DFT results

Ti2VO5 (C2/c) was studied in derived from the RPA on the spins' coupling (on r²SCAN+U's orbitals), where its RPA stabilization energy of the lowest antiferro- or ferrimagnetic order over FM equals 15 meV per magnetic atom.

nickel selenate (Cmcm) was studied in derived from the RPA on the spins' coupling (on r²SCAN+U's orbitals), where its RPA stabilization energy of the lowest antiferro- or ferrimagnetic order over FM equals 8 meV per magnetic atom.

Within derived from the RPA on the spins' coupling (on r²SCAN+U's orbitals), Co9FeO20 (P-1) is found to have a RPA stabilization energy of the lowest antiferro- or ferrimagnetic order over FM of 71 meV per magnetic atom.

Within derived from the RPA on the spins' coupling (on r²SCAN+U's orbitals), MnZrO3 (R3c) is found to have a RPA stabilization energy of the lowest antiferro- or ferrimagnetic order over FM of 24 meV per magnetic atom.

Within derived from the RPA on the spins' coupling (on r²SCAN+U's orbitals), defect chalcopyrite manganese gallium selenide (remark: too small to rank the orders) is found to have a RPA stabilization energy of the lowest antiferro- or ferrimagnetic order over FM of 0.0 meV per magnetic atom.

Within derived from the RPA on the spins' coupling (on r²SCAN+U's orbitals), AgCoF5 (C2/c) is found to have a RPA stabilization energy of the lowest antiferro- or ferrimagnetic order over FM of 89 meV per magnetic atom.

Within derived from the RPA on the spins' coupling (on r²SCAN+U's orbitals), MnSc2O4 (Fd-3m) is found to have a RPA stabilization energy of the lowest antiferro- or ferrimagnetic order over FM of 3.4 meV per magnetic atom.

Li4Mn2Si3O10 (C2/c) was studied in derived from the RPA on the spins' coupling (on r²SCAN+U's orbitals) (remark: too small to rank the orders), where its RPA stabilization energy of the lowest antiferro- or ferrimagnetic order over FM equals 2 meV per magnetic atom.

Within derived from the RPA on the spins' coupling (on r²SCAN+U's orbitals), SrMnSeO6 (P312) is found to have a RPA stabilization energy of the lowest antiferro- or ferrimagnetic order over FM of 9.2 meV per magnetic atom.

Within derived from the RPA on the spins' coupling (on r²SCAN+U's orbitals), rozenite (FeSO4·4H2O) (remark: too small to rank the orders) is found to have a RPA stabilization energy of the lowest antiferro- or ferrimagnetic order over FM of 0.1 meV per magnetic atom.

Within derived from the RPA on the spins' coupling (on r²SCAN+U's orbitals), MnC4H2N8·6H2O (P-1) (remark: too small to rank the orders) is found to have a RPA stabilization energy of the lowest antiferro- or ferrimagnetic order over FM of 0.2 meV per magnetic atom.

Within derived from the RPA on the spins' coupling (on r²SCAN+U's orbitals), RuC4O4F6 (P-1) (remark: too small to rank the orders) is found to have a RPA stabilization energy of the lowest antiferro- or ferrimagnetic order over FM of 0.0 meV per magnetic atom.

åkermanite-type Ba2CoGe2O7 was studied in derived from the RPA on the spins' coupling (on r²SCAN+U's orbitals) (remark: too small to rank the orders), where its RPA stabilization energy of the lowest antiferro- or ferrimagnetic order over FM equals 2 meV per magnetic atom.

CrCl2F (C2/m) was studied in derived from the RPA on the spins' coupling (on r²SCAN+U's orbitals) (remark: too small to rank the orders), where its RPA stabilization energy of the lowest antiferro- or ferrimagnetic order over FM equals 0.2 meV per magnetic atom.

BaVSi2O7 (I4/m) was studied in derived from the RPA on the spins' coupling (on r²SCAN+U's orbitals) (remark: too small to rank the orders), where its RPA stabilization energy of the lowest antiferro- or ferrimagnetic order over FM equals 1 meV per magnetic atom.

Within derived from the RPA on the spins' coupling (on r²SCAN+U's orbitals), BaVOF4 (Fdd2) (remark: too small to rank the orders) is found to have a RPA stabilization energy of the lowest antiferro- or ferrimagnetic order over FM of 0.0 meV per magnetic atom.